First-principles data

ZnGeN$_{2}$ in R3m, with the lattice vectors of ZnSiN$_{2}$ by PBE+D3(BJ) -> C$_{44}$ 65.92 GPa
In$_{2}$ScAlO$_{4}$ in P$\bar{3}$m1 by PBE (remark: doubtful) -> C$_{44}$ 40.48 GPa, Hill-averaged Poisson ratio 0.286, speed of sound (longitudinal, polycrystalline) 6.080 km/s, polycrystalline shear wave velocity 3.326 km/s, elastic-constant Debye temperature T$_{D}$ 464.2 K